Computed values

HSE06 on r²SCAN geometries predicts that a Zn atom (bonded to 4 O; 2.60 Å from the defect) at interstitial H (charge +1; as a hydroxyl; nearest metals Ga at 2.5 Å, Zn at 2.6 Å, In at 2.8 Å, In at 2.8 Å and In at 3.0 Å) in amorphous multicomponent oxide with In, Ga and Zn cations in a mole ratio of 2:2:1 (remark: such values missed their lab check; a learned potential made the glass) has a ⁶⁷Zn quadrupolar coupling constant C_Q of -20.2 MHz.
B2GP-PLYP-D3(BJ)//ωB97X-D3(BJ) predicts that the gas-phase dissociative ionization e⁻ + Mn(allyl)2 → Mn(allyl)⁺ + allyl + 2 e⁻ (remark: not checked against measurements; a ground state's spin is unsure; spin-contaminated) has a thermodynamic threshold energy at 0 K of 8.91 eV.
harmonic transition-state theory on optB88-vdW//rev-vdW-DF2 gives SiHBr2(ads) → SiHBr(ads) + Br(ads) on Si-terminated tetragonal WSi2(112) (remark: the same calculation in rev-vdW-DF2 missed its lab check on barriers; no saddle, as the path falls straight to the products) a log10 kf(200 °C) in s⁻¹ of 11.9, a log10 kf(300 °C) in s⁻¹ of 12.0 and a log10 kf(400 °C) in s⁻¹ of 12.1.
B2GP-PLYP-D3(BJ)//ωB97X-D3(BJ) gives gaseous IrO2(OH)2⁻ (singlet, anion of: dihydroxodioxoiridium) a triplet energy relative to the singlet (without ZPE) of 0.68 eV.
r2SCAN gives Rh (Fm-3m) (compressive loading in the [100] direction, uniaxial stress state) (remark: past the first instability in r2SCAN) a stored elastic energy at 12% strain in compression of 200.4 meV/atom, a stored elastic energy at 13% strain in compression of 230.7 meV/atom and a stored elastic energy at 14% strain in compression of 260.7 meV/atom.
r²SCAN+rVV10 gives the reaction O-H* + SiMe3(OEt) → O-SiMe3* + EtOH (first ligand exchange) on hydroxylated α-Al2O3(0001) with 15.3 bridging OH/nm² (cell cross-section 1.37 nm² parallel to the surface) (remark: this method missed its lab check on barriers) a forward reaction barrier from the adsorbed state of 1.64 eV, an apparent activation energy (TS relative to the separated reactants) of 0.81 eV, an Eb,rev from an intermediate state of 0.18 eV and an overall energy barrier including desorption (largest rise from any state to a later one) of 2.41 eV.
scalar-relativistic MP2 gives a neutral Li atom interacting with a neutral N atom in vacuum (lowest electronic state found, head-on collision, vs. center-of-mass energy) (remark: not checked against measurements) an apsis of the collision at 1000 eV of 0.146 angstrom and an apsis of the collision at 3000 eV of 0.0683 angstrom.
r²SCAN+rVV10 predicts that perovskite SrSnO3 ((001) film at +1% biaxial strain, space group Pnma) (remark: not checked against measurements) has an effective coordination number of Sn of 6, a largest tin shift from the ideal position of 0.00 angstrom and a largest oxygen shift from the ideal position of 0.42 angstrom.
r2SCAN gives an In atom (neighbours O at 2.05, 2.07, 2.14, 2.15 and 2.27 Å; nearest metal Ga at 3.04 Å; 5.32 Å from the defect) at an O vacancy (charge +1; the missing O was bonded to 2 In and 1 Ga; nearest metals In at 1.9 Å, In at 2.0 Å, Ga at 2.6 Å, Ga at 2.7 Å and In at 3.5 Å) in InGaZnO4 in the amorphous phase (remark: a learned potential made the glass) a Ns↑ − Ns↓ in the atom's PAW sphere of 0.004 electrons, an on-site p spin magnetisation within the PAW radius of 0.003 electrons and a local d spin magnetization in the PAW sphere of 0.001 electrons.
HSE06-D3(BJ)//r²SCAN+rVV10 gives the reaction Cu(HCOO)* + Cl* + HCOOH(g) → Cu(HCOO)2* + HCl(g) at a top Cu atom (originally bonded to 4 Cl) on (001) CuCl2 (simulation cell with a 1.67 nm² cross-section parallel to the surface) (remark: not checked against measurements; a lower magnetic state may exist; a state may be metastable) a ΔE_rxn for the ligand-uptake step of 0.61 eV.
RPBE//rev-vdW-DF2 predicts that C2H6* → 2 CH3* on Si-terminated CoSi2(111) (remark: not checked against measurements) has a ΔEr (each adsorbed species calculated separately) of 0.02 eV.
r²SCAN+rVV10 with PBEsol's Born charges and ε∞ predicts that Hf-substituted perovskite SrTiO3 (1 Hf on Ti sites per 4 formula units) ((001) film, +2% biaxial strain, space group P1, pseudocubic axes with a ≤ b, single domain, T = 0 K, constant strain) (remark: this method missed its lab check; for one orientation of the dopants; the cell is polar, so this may be a frozen ferroelectric's response; omits the quantum motion that keeps real SrTiO3 non-polar) has a smallest principal static dielectric constant εs,min of 47.6, a middle principal value of the diagonalised static permittivity tensor of 65.2 and a static relative permittivity εr (maximum principal value) of 100.
r²SCAN+rVV10 gives a shorted AlN thin-film capacitor (wurtzite structure, (0001) orientation) with WN(0001) electrodes terminated by tungsten (8 cation planes thick, NiAs-type WN strained to fit the film, abrupt single-domain model, at the interface that the polarization points toward) (remark: not checked against measurements) a height of the first electrode layer above the film's outermost cations of 2.64 angstrom, a corrugation of the electrode plane nearest the film of 0.14 angstrom, a QTAIM charge per unit area on the closer half of the electrode of -4.93 e/nm², a ⟨q_Bader⟩ of the film's outermost N atoms of -2.40 e and a maximum height of the film's N atoms above its outermost cation plane of -0.62 angstrom.
CCSD(T)//PBE0-D3(BJ) predicts that the gas-phase reaction Ge(NEt2)2 → GeH(NEt2) + EtN=CHMe (remark: not checked against measurements) has a ΔH‡_298K for a single step of 135.7 kJ/mol.
r²SCAN on r²SCAN+rVV10 geometries gives a surface N atom (bonded to 2 H and Si, and to Al of the adsorbate; donating an H bond to N; level with the adsorbate-free surface's top heavy atom; one of 2 alike) beside the adsorbed product of the step N-AlMe2* + NH3 → N-AlMe(NH2)* + CH4 (earlier: AlMe3 monomer binds at N-H and loses Me as CH4) on Si3N4(0001) (β phase, NH2: 6.0 nm⁻², NH: 6.0 nm⁻²) (θ = 0.67 nm⁻²) (remark: the product may have lower forms) a N Bader charge (ground state) of -1.67 e, a QTAIM charge of N in the presence of the core hole, including the hole's charge of -1.46 e and a highest minus lowest initial-state N 1s core-level shift (CLS) among like atoms of 0.19 eV.
harmonic transition-state theory on r²SCAN+rVV10//rev-vdW-DF2 predicts that the reaction C2H4* → CH2CH* + H* on Al-terminated Al3Ti(110) (remark: the same calculation in rev-vdW-DF2 missed its lab check on barriers) has a log10 kf(200 °C) in s⁻¹ of 5.2, a log10 kf(300 °C) in s⁻¹ of 6.6, a log10 kf(400 °C) in s⁻¹ of 7.6, a log10 of the reverse rate coefficient in s⁻¹ per surface site at 300 °C, for unit coverages of the reacting species of 6.3 and a log10 of the reaction probability per incident gas molecule at 300 °C of -5.9.
harmonic transition-state theory on RPBE//rev-vdW-DF2 predicts that the reaction Ti(CH3C(CH3)O)* → Ti* + CH3C(CH3)O* on Si-terminated C49-TiSi2(021) (axes a < c < b) (remark: the saddle has no imaginary mode on a rigid slab) has a log10 kf(200 °C) in s⁻¹ of -1.5, a log10 kf(300 °C) in s⁻¹ of 0.9 and a log10 kf(400 °C) in s⁻¹ of 2.6.
HISS predicts that H_i in a-In-Ga-Zn-O (In:Ga:Zn = 10:1:1) (28 sampled electron trap sites, EF at the CBM) (remark: a learned potential made the glass) has a fraction of sites for which q = +1 is the stable charge state of 100 %.
r²SCAN-D4//ωB97X-D3(BJ) predicts that the reaction SnH2(py)(g) + e⁻ → SnH(py)(g) + H⁻(g) (py: pyridine) (remark: not checked against measurements) has a thermodynamic threshold energy at 0 K of 1.88 eV.
RPBE predicts that W at the Σ19 (116)[1-10] symmetric tilt grain boundary in bcc Mo (0.61 nm² per solute atom) (remark: only its sign in r2SCAN was checked against measurements) has a change in Griffith work of interfacial separation per solute atom (Rice-Wang, negative if embrittling), solute at the energetically preferred site on either fracture surface of 0.00 eV.
PBEsol predicts that a 2-atom Mo cluster on bare β-Mo2N(001) (lowest flat-lying form) has a minimum Mo–Mo distance within the cluster of 2.33 angstrom, a distance to the nearest surface N atom of 2.04 angstrom, a Q_Bader of the cluster of 0.18 e, a ms of the cluster (Hirshfeld, net) of 0.0 Bohr magnetons and a cluster–substrate binding energy excluding the relaxation of the detached cluster (positive = bound) of 7.00 eV.
r²SCAN-D4//ωB97X-D3(BJ) gives gaseous GaMe(vinyl) (name: methyl(vinyl)gallium) (remark: not checked against measurements) a vertical IP of 7.16 eV, an adiabatic ionization energy of 6.05 eV, an EA_v of 0.54 eV, an adiabatic electron affinity EA_ad of 1.04 eV and an anion VDE of 1.35 eV.
RPBE//rev-vdW-DF2 gives TiO (P-62m) (remark: not checked against measurements) a ΔHf(298 K) from Ti(s) and O2(g, 1 bar), harmonic approximation of -2.342 eV per atom.
RPBE on r²SCAN geometries gives interstitial Be in amorphous W2N (relaxed from the largest voids, site-averaged) (remark: not checked against measurements; a learned potential made the glass; the glass settled further at some sites) a solution energy with bulk beryllium as the reference state of -0.30 eV.
scalar-relativistic Hartree-Fock predicts that a neutral Si atom interacting with a neutral Rh atom in vacuum (lowest-lying state found, measured from the free-atom dissociation limit) (remark: not checked against measurements) has an interaction potential at an internuclear distance of 1.1 Å of 61.83 eV, an interaction potential at an internuclear distance of 1.2 Å of 37.92 eV, an interaction potential at an internuclear distance of 1.3 Å of 23.11 eV, an interaction potential at an internuclear distance of 1.4 Å of 13.92 eV, an interaction potential at an internuclear distance of 1.5 Å of 8.211 eV and an interaction potential at an internuclear distance of 1.6 Å of 4.698 eV.
r²SCAN-D4//ωB97X-D3(BJ) predicts that the gas-phase ion-pair formation e⁻ + SiCl2(NHtBu) → SiCl(NHtBu)⁺ + Cl⁻ + e⁻ (remark: not checked against measurements) has a thermodynamic threshold energy at 0 K of 7.54 eV.
r²SCAN+rVV10 gives wurtzite AlN with Sc on 33.3% of the cation sites ((0001) film at -1% biaxial strain, one quasi-random Al32Sc16N48 cell, single domain) (remark: not checked against measurements) a piezoelectric coefficient e33 of 2.16 C/m², a piezoelectric coefficient e31 of -0.77 C/m², a piezoelectric coefficient e15 of -0.31 C/m² and a thin-film piezoelectric stress constant e31,f (clamped) of -2.01 C/m².
DLPNO-CCSD(T)/CBS//B3LYP-D4 plus ωB97M-V/SMD solvation with no outer waters and a literature proton hydration energy predicts that the aqueous half-reaction [Sn(H2PO4)(OH)3(H2O)2] + 2 e⁻ ⇌ [Sn(HPO4)(OH)2]²⁻ + 3 H2O (ligand, in any protonation state: phosphate) (remark: the same calculation in ωB97M-V/SMD missed its lab check; the method's mean absolute error on like measurements is 0.29 V) has a standard electrode potential vs SHE of -0.10 V.
HSE06 predicts that HfSiO4/Si(001) interface with a nearby oxygen vacancy (0.4 Å inside amorphous HfSiO4 from interface 1 between HfSiO4 and the upper (001) surface of Si, site with 1 Hf + 1 Si coordination) (remark: one site in one model; this method missed its lab check) has an isotropic 29Si hyperfine parameter at the most spin-polarized atom in charge state +1 of -42.8 MHz.
r2SCAN gives Ge (Fd-3m) (relaxed [111] tensile loading at a fixed hydrostatic pressure of 8 GPa, with the pressurized crystal as the stress and strain reference) a volume change at 15% tensile strain of 9.7 %, a volume change at 17.5% tensile strain of 10.9 %, a volume change at 20% tensile strain of 12.1 %, a volume change at 22.5% tensile strain of 13.0 % and a volume change at 25% tensile strain of 13.6 %.
r2SCAN gives an added Ca atom in hydrogenated amorphous silicon carbide with 42% H (SiC:H) (charge state 0, averaged over the lowest-energy site in each cell) (remark: not checked against measurements; the glass is a bond-switching model; the glass settled further in some cells) a solution energy with bulk calcium as the reference state of -0.09 eV and a solution energy relative to a free calcium atom of -2.20 eV.
CCSD(T)//PBE0-D3(BJ) gives the gas-phase reaction AlMe2(OEt) → AlMe2 + OEt (remark: not checked against measurements) a bond dissociation enthalpy, ΔH_298 of 494.6 kJ/mol.